Simulation summary

At the PET-OMat-S (machine-learned potential) level, WCo3Al2 in P4/mmm, No. 123 (-1.5% biaxial strain in the (001) plane) shows a V/N of 11.9 Å^3/atom.
At the DFT-LDA level, Ir3Au in R-3m, No. 166 shows a V/N of 14.5 Å^3/atom.
According to hybrid DFT (HSE06), RbK3SeSO6 in P3m1 (remark: doubtful: it includes the strain energy of another functional's geometry) has a mixing enthalpy with respect to P3m1 K4SeSO6 and P3m1 Rb4SeSO6 of 20.39 meV/atom.
At the PBEsol+U level, Ag2CrO2 in P-3m1 shows a density of states within about 0.2 eV of the Fermi energy of 0.278 states/eV per atom, a spin polarisation near the Fermi level of 77.11 % and a largest local spin magnetic moment μ_spin of 2.822 μB.
According to DFT-LDA, LiRuF6 in P312, No. 149 (+1.2% biaxial strain in the (0001) plane) has a calculated electronic band gap of 0.80 eV.
According to Stillinger-Weber (force field), ordered Cd0.5Hg0.25Zn0.25Se0.75S0.25 in Pmm2, No. 25 (-2.4% biaxial strain in the (001) plane) has a strain energy Es of 8.966 meV/atom and an average in-plane stress (σxx + σyy)/2 (tensile > 0) of -2.395 GPa.
At the hybrid DFT (HSE06) level, wurtzite CdS in P63mc (-2% uniaxial strain along [0001]) shows a calculated electronic band gap of 2.24 eV. When unstrained CdS (hexagonal, P63mc) is measured, the band gap is 2.42 eV.
According to PBEsol+DMFT, Sc5Nb2O12 in C2/m, No. 12 (on the lattice of La5Nb2O12) has a largest lasting magnetic moment of any d shell in the paramagnetic regime of 0.178 μB, a maximum short-time (τ = 0) d-shell moment of 1.403 μB and a QP mass enhancement of 1.266.
At the N12-SX level, SiSe2 in P3_221, No. 154 shows a calculated electronic band gap of 2.64 eV. Experiment gives SiSe2 (phase not stated) a band gap of 2.4 eV.
At the hybrid DFT (HSE06) level, RuAg4 in R-3m (on the lattice of RuPt4) (remark: doubtful) shows a magnetic moment of 0.28 μ_B/atom.
At the DFT (r2SCAN) level, IrPt3Rh4 in R-3m (at 3 GPa) shows an a of 5.441 Å, a cell parameter along the c axis of 13.31 Å, a density ρ of 17.36 g/cm³, a mean nearest-neighbour distance of 2.718 Å, a shortest bond length from Rh to its first coordination sphere of 2.718 Å and a maximum first-shell bond length around rhodium of 2.721 Å.
At the PET-MAD-S 1.6 (machine-learned potential) level, B5N3P2 in Imm2, No. 44 (remark: without LO-TO splitting) shows an ω_max(Γ) of 1056 1/cm.
According to DFT (PBEsol), YHfAu2Ge2 in P-3m1, No. 164 has a calculated electronic band gap of 0.00 eV.
At the mBEEF level, ordered MgS0.8Te0.2 in I-4m2, No. 119 (+2.25% biaxial strain in the (001) plane) shows a V/N of 24.7 Å^3/atom.
According to DFT (PBEsol), YPdAlSi2 in I-4m2, No. 119 has a V/N of 16.7 Å^3/atom.
According to DFT (PBEsol), Nb5TiCN5 in P3m1 (remark: without LO-TO splitting) has an ω_max(Γ) of 688 1/cm.